First-principles data

compound; space group; case; method; result
Cs3NbO8; I-42m; on the lattice of Rb3NbO8; PBE; "average nearest-neighbor distance 1.885 Å; average first-shell bond length around the Cs site 3.122 Å"
monoclinic Ga1 In1 S3; Cm, #8; +1.5% biaxial strain in the (010) plane, other dimensions held; LDA; "average nearest-neighbor distance 2.393 Å; minimum first-shell distance around S 2.303 Å; longest S–X distance (X = first-shell neighbor) 2.684 Å"
Sn2S3Se; P3m1; +1.5% shear strain between [11-20] and [1-100]; PBE+D3(BJ); "average nearest-neighbor distance 2.602 Å; minimum first-shell distance around Se 2.685 Å; longest Se–X distance (X = first-shell neighbor) 2.699 Å"
monoclinic Al1 Ga1 O3; Cm, #8; +2% biaxial strain in the (001) plane, other dimensions held; PBEsol; "average nearest-neighbor distance 1.844 Å; minimum first-shell distance around Ga 1.832 Å; longest Ga–X distance (X = first-shell neighbor) 2.118 Å"
SnSi7; R3; on the lattice of GeSi7; PBEsol; "average nearest-neighbor distance 2.353 Å; average distance from the Sn site to its 4 nearest neighbors 2.576 Å"
Mg2SiO4; P-3m1; +2% uniaxial strain along [0001], other dimensions held; PBEsol; "average nearest-neighbor distance 1.785 Å; minimum first-shell distance around Si 1.635 Å; longest Si–X distance (X = first-shell neighbor) 1.667 Å"
rhombohedral Al1 Ga2 In1 Sb4; R3m, #160; +3% uniaxial strain along [0001], other dimensions held; r²SCAN; "average nearest-neighbor distance 2.717 Å; minimum first-shell distance around Ga 2.702 Å; longest Ga–X distance (X = first-shell neighbor) 2.709 Å"
tetragonal CdSnP2 (cadmium tin diphosphide); I-42d, #122; on the lattice of ZnSnP2; PBEsol; "average nearest-neighbor distance 2.436 Å; average distance from the Cd site to its 4 nearest neighbors 2.439 Å"
hexagonal C1 Cr2 N1; P-6m2, #187; +2.4% biaxial strain in the (10-10) plane, other dimensions held; PBEsol; "average nearest-neighbor distance 2.026 Å; minimum first-shell distance around Cr 2.006 Å; longest Cr–X distance (X = first-shell neighbor) 2.061 Å"
monoclinic ordered Ge0.375Si0.625; Cm, #8; +3% biaxial strain in the (100) plane, other dimensions held; r²SCAN; "average nearest-neighbor distance 2.405 Å; minimum first-shell distance around Si 2.375 Å; longest Si–X distance (X = first-shell neighbor) 2.507 Å"
Hf2S3Se; P3m1; +3.38% shear strain between [0001] and [11-20]; PBE+D3(BJ); "average nearest-neighbor distance 2.561 Å; minimum first-shell distance around Hf 2.532 Å; longest Hf–X distance (X = first-shell neighbor) 2.671 Å"
trigonal Se (elemental selenium); P3121, #152; +1.5% uniaxial strain along [0001], other dimensions held; PBE+D3(BJ); "average nearest-neighbor distance 2.445 Å; minimum first-shell distance around Se 2.445 Å; longest Se–X distance (X = first-shell neighbor) 2.445 Å"
orthorhombic HfSiO4 (hafnium orthosilicate); Cmmm, #65; on the lattice of GeSiO4; PBE; "average nearest-neighbor distance 1.766 Å; average distance from the Hf site to its 6 nearest neighbors 1.973 Å"
trigonal Al1 As1 B1 Bi1; P3m1, #156; on the lattice of BAlAsSb; PBEsol; "average nearest-neighbor distance 2.299 Å; average distance from the Bi site to its 4 nearest neighbors 2.541 Å"
cubic Li1 Pd1; Pm-3m, #221; on the lattice of MgPd; PBE; "average nearest-neighbor distance 2.761 Å; average distance from the Li site to its 8 nearest neighbors 2.761 Å"
orthorhombic Co1 Si1 V1; Pnma, #62; +1% biaxial strain in the (001) plane, other dimensions held; PBE; "average nearest-neighbor distance 2.347 Å; minimum first-shell distance around Co 2.257 Å; longest Co–X distance (X = first-shell neighbor) 2.295 Å"